r2SCAN meta-GGA predicts that VFePd2 [P4/mmm] has a magnetization of 0.16 T and a degree of spin polarisation at the Fermi energy of -85 %.
r2SCAN+U predicts that K2NpBr4Cl2 [C2/m] has a magnetization of 0.11 T.
r2SCAN+rVV10 gives AgOsCl2F6 [Cmmm] a magnetization of 0.18 T.
r2SCAN+U gives K8Li3Cr4O16 [P1] a magnetization of 0.071 T and a degree of spin polarisation at the Fermi energy of 100 %.